LDA run on (11-20) wurtzite AlN surface, film 4.7 angstroms in thickness (remark: doubtful: it includes the strain energy of another functional's geometry) finished: surface energy σ = 2.62 J m⁻²
LDA run on (0 0 1) rock-salt AgCl surface, film 5.5 angstroms in thickness (remark: doubtful: it includes the strain energy of another functional's geometry) finished: surface energy σ = 0.41 J m⁻²
r²SCAN run on (0 1 0) WMo2 surface (Fmmm), film 4.4 angstroms in thickness finished: surface energy σ = 3.03 J m⁻²
PBE run on (0 0 1) ZrTiSiGe surface (P21/m), film 13.6 angstroms in thickness (remark: doubtful: it includes the strain energy of another functional's geometry) finished: surface energy σ = 2.43 J m⁻²
PBEsol run on (10-10) Mn3Ir surface (P63/mmc), film 8.9 angstroms in thickness (remark: doubtful: it includes the strain energy of another functional's geometry) finished: surface energy σ = 3.14 J m⁻²
PET-OMAD-S+D3(BJ) (machine-learned potential) run on zinc-blende CdTe (F-43m), (110) surface, 9.4 Å film finished: surface energy σ = 0.47 J m⁻²
PBEsol run on (10-10) HfMoP surface (P-62m), film 12.0 angstroms in thickness (remark: doubtful: it includes the strain energy of another functional's geometry) finished: surface energy σ = 2.63 J m⁻²
PET-MAD-S 1.6 (machine-learned potential) run on Cs2HfCl6 (Fm-3m), (111) surface, 17.9 Å film finished: surface energy σ = 0.07 J m⁻²
SevenNet-0 (machine-learned potential) run on HfTi2N2O (I4mm), (110) surface, 6.5 Å film finished: surface energy σ = 1.18 J m⁻²
PBE run on h-MgO (P63/mmc), (0001) surface, 6.3 Å film finished: surface energy σ = 0.78 J m⁻² [lab value: MgO (Fm-3m): mean surface energy 1 J/m² (298 K, in vacuum)]
r2SCAN+rVV10 run on (0 0 1) rock-salt YS surface, film 16.6 angstroms in thickness (remark: doubtful: it includes the strain energy of another functional's geometry) finished: surface energy σ = 0.83 J m⁻²
LDA run on (11-20) GeC5 surface (P3m1), film 8.3 angstroms in thickness (remark: doubtful: it includes the strain energy of another functional's geometry) finished: surface energy σ = 1.38 J m⁻²
SevenNet-l3i5 (machine-learned potential) run on NbVO5 (Cm), (010) surface, 3.7 Å film finished: surface energy σ = 0.46 J m⁻²
PBE run on (11-20) PdPtSbSn surface (P3m1), film 8.2 angstroms in thickness (remark: doubtful: it includes the strain energy of another functional's geometry) finished: surface energy σ = 0.86 J m⁻²
PBEsol run on (0 0 1) Mg4Sb2O surface (I4/mmm), film 7.2 angstroms in thickness finished: surface energy σ = 0.55 J m⁻²
PBEsol run on (0 0 1) B20 MnSi surface, film 4.5 angstroms in thickness (remark: doubtful: it includes the strain energy of another functional's geometry) finished: surface energy σ = 2.51 J m⁻²
MACE-MPA-0 (machine-learned potential) run on (1 1 0) half-Heusler ZrCoSb surface, film 10.8 angstroms in thickness finished: surface energy σ = 1.53 J m⁻²
SevenNet-0 (machine-learned potential) run on (11-20) Pb2SSe surface (R-3m), film 4.3 angstroms in thickness finished: surface energy σ = 0.15 J m⁻²
LDA run on Sr2CuO2Br2 (I4/mmm), (100) surface, 10.0 Å film finished: surface energy σ = 1.19 J m⁻²
PBE run on (1 0 0) tetragonal ZrAl3 surface, film 4.0 angstroms in thickness finished: surface energy σ = 1.69 J m⁻²
LDA run on (0001) rhombohedral Sb surface, film 3.7 angstroms in thickness finished: surface energy σ = 0.35 J m⁻²
PBE run on (1 0 0) Ni2GeSi surface (Pmn21), film 5.1 angstroms in thickness finished: surface energy σ = 1.53 J m⁻²
PBEsol run on (0 0 1) Mo surface (Im-3m), film 7.8 angstroms in thickness finished: surface energy σ = 3.67 J m⁻² [lab value: Mo (Im-3m): mean surface energy 2.6 J/m²]
PBEsol run on (1 1 1) AcH2 surface (Fm-3m), film 13.5 angstroms in thickness finished: surface energy σ = 0.67 J m⁻²
LDA run on chalcopyrite MgSiN2 (I-42d), (110) surface, 8.2 Å film (remark: doubtful: it includes the strain energy of another functional's geometry) finished: surface energy σ = 2.45 J m⁻²
PBE run on AgCuS (Cmcm), (100) surface, 3.9 Å film (remark: doubtful: it includes the strain energy of another functional's geometry) finished: surface energy σ = 0.16 J m⁻²
PBE run on (10-11) Al2S3 surface (R-3c), film 7.5 angstroms in thickness finished: surface energy σ = 0.12 J m⁻²
PBE run on (0 1 0) Si2CGe surface (Cm), film 6.9 angstroms in thickness (remark: doubtful: it includes the strain energy of another functional's geometry) finished: surface energy σ = 0.65 J m⁻²
revPBE run on (11-20) Al2PAs surface (R3m), film 9.9 angstroms in thickness (remark: doubtful: it includes the strain energy of another functional's geometry) finished: surface energy σ = 0.70 J m⁻²
PBEsol run on (0 1 0) TaNbAl6 surface (C2/m), film 9.6 angstroms in thickness finished: surface energy σ = 2.18 J m⁻²
PBEsol run on (1 0 1) fct FePt surface, film 4.4 angstroms in thickness finished: surface energy σ = 2.09 J m⁻²
RPBE run on (1 0 0) FeB-type HfSi surface, film 3.4 angstroms in thickness (remark: doubtful: it includes the strain energy of another functional's geometry) finished: surface energy σ = 2.35 J m⁻²